DFT (r2SCAN) predicts that an O atom (bonded to 1 In, 2 Ga and 1 Zn at 1.81 to 2.63 Å) in underdense amorphous InGaZnO4 of density 5.24 g/cm³ (defect-free, quenched sample 1) (remark: such values missed their lab check; a learned potential made the glass; the sign means little, as η is near 1) has a ¹⁷O C_Q of 2.96 MHz and an asymmetry parameter of the nuclear quadrupole interaction of 0.98. HSE06 on r2SCAN geometries predicts that an O atom (bonded to 1 In and 2 Ga at 1.79 to 2.30 Å) in non-crystalline In–Ga–Zn oxide with [In]:[Ga]:[Zn] = 1:3:2 (defect-free, quenched sample 7) (remark: such values missed their lab check; a learned potential made the glass) has a ¹⁷O C_Q of 5.92 MHz. HSE06 on r2SCAN geometries predicts that an O atom (bonded to 2 In and 1 Ga; to 3 In and 1 Ga without the defect; 2.14 Å from the defect) at interstitial H (charge +1; as a hydroxyl; nearest metals In at 2.6 Å, In at 2.7 Å, In at 2.7 Å, In at 3.0 Å and Ga at 3.0 Å) in In-Ga-O in the amorphous phase (In:Ga at. ratio 1:1) (remark: such values missed their lab check; a learned potential made the glass; includes a lasting rearrangement of the glass) has a ¹⁷O C_Q of -1.73 MHz. DFT (r2SCAN) gives an O atom (bonded to 2 Ga and 1 Zn at 1.84 to 1.91 Å) in Ga-Zn-O in the amorphous phase (Ga:Zn at. ratio 2:1) (defect-free, quenched sample 1) (remark: such values missed their lab check; a learned potential made the glass) a ¹⁷O C_Q of 5.65 MHz and an asymmetry parameter of the nuclear quadrupole interaction of 0.41. DFT (r2SCAN) gives an O atom (bonded to 1 In, 1 Ga and 2 Zn at 1.82 to 2.32 Å) in non-crystalline In–Ga–Zn oxide with [In]:[Ga]:[Zn] = 5:1:6 (defect-free, quenched sample 1) (remark: such values missed their lab check; a learned potential made the glass) a ¹⁷O C_Q of -2.23 MHz and an asymmetry parameter of the nuclear quadrupole interaction of 0.35. DFT (r2SCAN) predicts that an O atom (bonded to 3 In; 3.12 Å from the defect) at an O vacancy (charge +2; the missing O was bonded to 4 In; nearest metals In at 2.2 Å, In at 2.3 Å, In at 2.3 Å, In at 2.7 Å and In at 3.6 Å) in amorphous form of In2O3 (remark: such values missed their lab check; a learned potential made the glass; includes a lasting rearrangement of the glass) has a ¹⁷O C_Q of 4.62 MHz and an asymmetry parameter of the nuclear quadrupole interaction of 0.41. HSE06 on r2SCAN geometries gives an O atom (bonded to 3 In and 1 Ga; 3.26 Å from the defect) at interstitial H (charge -1; as a hydroxyl; nearest metals Zn at 2.3 Å, In at 2.6 Å, Ga at 2.7 Å, In at 2.8 Å and Ga at 2.8 Å) in non-crystalline In–Ga–Zn oxide with [In]:[Ga]:[Zn] = 1:1:4 (remark: such values missed their lab check; a learned potential made the glass; it may ionize in a larger cell; metals trap two of the electrons, and in HSE06 such forms are almost never as stable as charge +1) a ¹⁷O C_Q of -2.01 MHz. LAK on r2SCAN geometries gives an O atom (bonded to 3 In and 1 Zn; 3.72 Å from the defect) at an O vacancy (charge +2; the missing O was bonded to 2 In, 1 Ga and 1 Zn; nearest metals In at 2.0 Å, Zn at 2.3 Å, Ga at 2.3 Å, In at 2.7 Å and In at 3.4 Å) in non-crystalline In–Ga–Zn oxide with [In]:[Ga]:[Zn] = 4:2:3 (remark: such values missed their lab check; a learned potential made the glass; the structure isn't a minimum in HSE06; the sign means little, as η is near 1) a ¹⁷O C_Q of 1.61 MHz. DFT (r2SCAN) predicts that an O atom (bonded to 1 In, 1 Ga and 2 Zn; 3.49 Å from the defect) at interstitial H (charge +1; as a hydroxyl; nearest metals Zn at 2.3 Å, Zn at 2.5 Å, In at 2.7 Å, Ga at 2.9 Å and Ga at 3.0 Å) in amorphous In-Ga-Zn oxide (In:Ga:Zn = 2:2:1) (remark: such values missed their lab check; a learned potential made the glass; includes a lasting rearrangement of the glass) has a ¹⁷O C_Q of -2.35 MHz and an asymmetry parameter of the nuclear quadrupole interaction of 0.35. DFT (r2SCAN) predicts that an O atom (bonded to 3 In and 2 Zn; to 2 In and 2 Zn without the defect; 3.06 Å from the defect) at an O vacancy (charge 0; the missing O was bonded to 2 In and 3 Zn; nearest metals Zn at 2.0 Å, In at 2.0 Å, Zn at 2.1 Å, In at 2.2 Å and Zn at 2.5 Å) in amorphous In-Zn oxide (In:Zn = 1:2) (remark: such values missed their lab check; a learned potential made the glass; it may ionize in a larger cell) has a ¹⁷O C_Q of 2.25 MHz and an asymmetry parameter of the nuclear quadrupole interaction of 0.35. DFT (r2SCAN) predicts that an O atom (bonded to 2 In, 1 Ga and 1 Zn; to 2 In and 1 Ga without the defect; 3.19 Å from the defect) at interstitial H (charge -1; as a hydroxyl; nearest metals In at 2.4 Å, In at 2.6 Å, Zn at 2.6 Å, In at 2.6 Å and In at 3.3 Å) in non-crystalline In–Ga–Zn oxide with [In]:[Ga]:[Zn] = 2:1:1 (remark: such values missed their lab check; a learned potential made the glass; it may ionize in a larger cell; metals trap two of the electrons, and in HSE06 such forms are almost never as stable as charge +1) has a ¹⁷O C_Q of 3.51 MHz and an asymmetry parameter of the nuclear quadrupole interaction of 0.62. LAK on r2SCAN geometries gives an O atom (bonded to 1 In and 3 Zn; 2.82 Å from the defect) at interstitial H (charge +1; as a hydroxyl; nearest metals In at 2.6 Å, In at 2.7 Å, Zn at 2.7 Å, Zn at 2.8 Å and Zn at 3.0 Å) in amorphous In-Ga-Zn oxide (In:Ga:Zn = 2:1:2) (remark: such values missed their lab check; a learned potential made the glass) a ¹⁷O C_Q of -2.97 MHz.